Zr3N2 in Immm by DFT (r2SCAN) -> average interband ε_2 from 800 to 2500 nm 23.4, volume-normalized absorption cross-section of a small spherical particle in water, averaged over λ = 700–1350 nm 5.2 μm² per μm³, volume-normalized absorption cross-section of a small spherical particle in water, averaged over λ = 400–700 nm 17.3 μm² per μm³
nickel disulphide in P-3m1 by r2SCAN+rVV10 -> fully quasi-harmonic mean linear thermal expansivity at T = 300 K computed with r2SCAN 10.2 10⁻⁶/K, degree of cancellation of the positive thermal expansivity contribution by negative-γ phonon modes at T = 300 K (r2SCAN with dispersion correction) 7 %
(CO2)(BF3)2 in P-1 by r2SCAN+rVV10 -> V/N 12.9 Å³/atom
NdZn2Ga2 in I4/mmm by DFT (r2SCAN) -> density 7.35 g/cm³, energy above the lowest-energy combination of other phases -36 meV atom⁻¹, total density of states (TDOS) at E_F 0.24 per eV per atom
K4Hf2(O2)F10 in C2/m by r2SCAN+rVV10 -> V/N 14.4 Å³/atom
TaPtAl in Pnma, no spin by hybrid DFT (HSE06) -> ΔE_f -0.76 eV per atom
Mg4BeSi10O25 in Cmme by DFT (r2SCAN) -> electronic part of the relative permittivity (ε_el) 2.23, lowest optical phonon frequency ω_opt(Γ) -28 cm⁻¹, frequency of the highest optical mode at the Γ point (LO–TO splitting included) 1253 cm⁻¹
Mg2Rh2B in Cmmm by DFT (r2SCAN) -> V/N 14.0 Å³/atom
ScZrInN in P63mc by DFT (r2SCAN) -> r2SCAN square-wire resistivity ρ (w = 8 nm, T = 300 K) 20.5 μΩ·cm
Sc3SiCl3 in I4132 by DFT (r2SCAN) -> V/N 21.3 Å³/atom
Mo3O7F2 in Amm2 by DFT (r2SCAN) -> density 4.31 g/cm³, energy above the lowest-energy combination of other phases -21 meV atom⁻¹, cohesive energy E_c 5.50 eV per atom, total density of states (TDOS) at E_F 0.23 per eV per atom
La3BiSe3 in Pm-3m by r2SCAN+rVV10 -> V/N 34.7 Å³/atom
ordered CuIn0.5Ga0.5O2 in P-3m1 by TASK -> computed energy difference ΔE_g between the smallest direct and fundamental band gaps in TASK 0.60 eV
W4ReN3 in P3m1 by DFT (r2SCAN) -> density 17.42 g/cm³, energy above the lowest-energy combination of other phases 97 meV atom⁻¹, cohesive energy E_c 6.99 eV per atom, total density of states (TDOS) at E_F 0.28 per eV per atom
BaGa3AlThN6 in P1 by DFT (PBEsol) -> electronic part of the relative permittivity (ε_el) 6.78, lowest optical phonon frequency ω_opt(Γ) 71 cm⁻¹, frequency of the highest optical mode at the Γ point (LO–TO splitting included) 809 cm⁻¹, mean infrared-active phonon frequency 173 cm⁻¹
InGaSeS in R3m by HSE06+D3 -> magnetic moment 0.00 μB per atom
HgMoAsPSe2 in P3m1, spin-paired calculation by r2SCAN+rVV10 -> ΔE_f -0.34 eV per atom
KTeO3 in I4, gap: G0W0 by derived from HSE06, and from the Bethe-Salpeter equation (on r2SCAN's bands, from G0W0's gap), with any spin-orbit correction -> spin-orbit-corrected transition energy of the lowest dipole-allowed exciton 2.50 eV
Rb4NaLu3Ta2O12 in P21 by r2SCANh -> static dielectric constant 12.5
YPd in Cmcm by DFT (r2SCAN) -> V/N 22.3 Å³/atom
MgPd2Ag in I4/mmm, spin-orbit: if heavy by DFT (r2SCAN) -> r2SCAN resistivity of a square wire of width 8 nm at 300 K, including any spin-orbit correction 13.9 μΩ·cm
Ca3AlN in Pm-3m by DFT (r2SCAN) -> K_0 54 GPa
HgBe2Te3 in Cc by HSEsol -> magnetic moment 0.00 μB per atom
sodium tantalum oxide in R3c by DFT (r2SCAN) -> electronic part of the relative permittivity (ε_el) 4.60, lowest optical phonon frequency ω_opt(Γ) 77 cm⁻¹, frequency of the highest optical mode at the Γ point (LO–TO splitting included) 953 cm⁻¹, mean infrared-active phonon frequency 107 cm⁻¹
Na3W2O7 in Cmc21 by r2SCAN+rVV10 -> magnetic moment 0.00 μB per atom
GeSbSe in C2/m by rev-vdW-DF2 -> computed energy band gap 0.00 eV
Li2BaGeTe4 in I-42m by r2SCAN+rVV10 -> computed energy band gap 0.45 eV
Ho13Cr5Sb6O42 in C2/m, temperature: 300 by Boltzmann equation in r2SCAN+U -> mean relative phonon linewidth at 300 K (r2SCAN+U) 3.9 %, wave-like tunneling fraction of the lattice thermal conductivity at 300 K from the Boltzmann transport equation with r2SCAN+U 32.24 %
Li3MgHf8Zr4N16 in C2/m by r2SCAN, from the optical spectrum -> ħω_p (Drude) 5.42 eV
LuMnGa in Pnma by DFT (r2SCAN) -> magnetic moment 0.00 μB per atom
NdCr19O48 in R3 by r2SCAN+U -> r2SCAN+U BTE phonon MFP at 50% thermal conductivity accumulation at 300 K 1.0 nm, 4-phonon to total scattering rate ratio τ_4ph⁻¹/τ_tot⁻¹ for heat-carrying modes (phonon BTE, r2SCAN+U, 300 K) 31.0 %
NbMoO4 in I41md by r2SCAN+U with independent particles and r2SCAN+U's gap -> ion-clamped dielectric constant within the independent-particle approximation (IPA) 6.73, α at λ = 589 nm 13.70 per μm, photovoltaic efficiency limit for an absorber thickness of 30 nm 14.2 %